[DFT-HSE06] monoclinic Sc-Pt-Ga-Al compound Sc2Pt2Ga3Al in Cm: density of states N(E) averaged over approximately E_F ± 0.4 eV = 0.301 states/eV per atom
[DFT-r2SCAN] trigonal tantalum disilicide in P3212, cobalt incorporated on the silicon sublattice, 1 of 18 replaced: density of states N(E) averaged over approximately E_F ± 0.4 eV = 0.299 states/eV per atom, DOS spin polarization near E_F = -10.58 %, total spin moment m_s of the cell = 1.74 μB, highest spin magnetic moment among all atomic sites = 1.611 μB
[r²SCAN+D3(BJ)+SOC] LaRh2Cu4 in I4/mmm: density of states N(E) averaged over approximately E_F ± 0.4 eV = 0.708 states/eV per atom
[DFT-r2SCAN] orthorhombic Hf4Zr2C3N3 in Pmm2, neutral vacancy on the hafnium sublattice (site 4 of 4), supercell size: 24 atoms: density of states N(E) averaged over approximately E_F ± 0.4 eV = 0.137 states/eV per atom